crystal & symmetry & system & functional & remark & result \\
\hline
WF₆(a) + AlH₂(a) → WF₅(a) + AlH₂F(a) on a W(110) surface & - & - & RPBE//rev-vdW-DF2 & an adsorbed state has a lower form, perhaps behind a barrier; the path may rise further; only an estimate, as no saddle converged & Ea relative to separately adsorbed reactants 0.49 eV \\
4H-SiC & - & Ir in an interstitial position (Irᵢ), 4H polytype, charge +2, spin 1/2, about Cs symmetry, nucleus: Si with 4 C at 1.85 to 1.94 Å, 2.68 Å from the atom with the most spin & PBEsol on HSE06 geometries & this charge is never the stable one; sensitive to the k-mesh & spin-up minus spin-down electron count in the atom's Voronoi cell 0.009 electrons \\
β-Si₃N₄ (0001) slab with 6.0 surface NH₂ and 6.0 surface NH per square nanometer & - & etch step (*N)2Si(OH)2 + H2O(g) + NH3(g) → (*N)Si(OH)3 + *NH + NH3(g) (H2O breaking the Si-N back bond, with NH3 as the proton's relay; once the site has reacted with 1 H2O; the site also has a dative bond to *NH2), 1.50 nm² cell & r²SCAN+rVV10 & other bonds change too & new Si–O bond length in the product 1.63 Å; new N–H bond length in the product 1.02 Å \\
m-HfO₂(1̄11), clean surface & - & ligand transfer O* + SOF2 → O-SOF* + F*, which hands F to a top Hf atom (originally bonded to 6 O), 1.31 nm² cell & transition-state theory on ωB97M-V//r²SCAN+rVV10 & not checked against measurements & log10 k (k in s⁻¹) at 150 °C, starting from the adsorbed state 12.0; log10 k (k in s⁻¹) at 250 °C, starting from the adsorbed state 12.1; log10 k (k in s⁻¹) at 350 °C, starting from the adsorbed state 12.2 \\
wurtzite GaN & P63mc & Mn on Ga's site next to interstitial H, net spin 4 μB at charge +1 and 5 μB at charge 0 & DD-r²SCAN & - & charge-state transition level (+/0) referenced to the VBM 1.24 eV; charge-state transition level (+/0) under the CBM 2.45 eV \\
protolytic elimination of C₂H₆ from Al(C₂H₅)₃ + CH₃CH₂OH to form Al(CH₃CH₂O)(C₂H₅)₂ in the gas phase & - & - & transition-state theory with Eckart tunneling on ωB97M-V//ωB97X-D3(BJ) & this method missed its lab check on rates; overstated, as the saddle lies below the reactants & log10 of the high-pressure-limit rate constant (cm³ molecule⁻¹ s⁻¹) at 100 °C -12.1; log10 of the high-pressure-limit rate constant (cm³ molecule⁻¹ s⁻¹) at 200 °C -12.8; log10 of the high-pressure-limit rate constant (cm³ molecule⁻¹ s⁻¹) at 300 °C -13.2; log10 of the high-pressure-limit rate constant (cm³ molecule⁻¹ s⁻¹) at 400 °C -13.4 \\
reaction AlClI₂* → AlI₂* + Cl* on Al-terminated D023-ZrAl₃(110) & - & - & r²SCAN+rVV10//rev-vdW-DF2 & this method puts whole depositions too far uphill & energy of reaction with all species adsorbed separately -0.06 eV \\
a free-standing (001) film of 6 cation layers cut from polar orthorhombic (Pca21) ZrO2 & - & polar axis c, 1×2 cell, with 2 × (OH⁻ added on the positive face and H⁺ added on the negative face), doped with 1 Be for Zr and 1 O vacancy per 53 Å² cell, dopants in the middle layers & one-shot HSE06 on r²SCAN+rVV10 orbitals and geometries & not checked against measurements; includes a rearrangement of a face & solution energy per beryllium atom from wurtzite BeO, releasing monoclinic ZrO₂ 1.203 eV per Be \\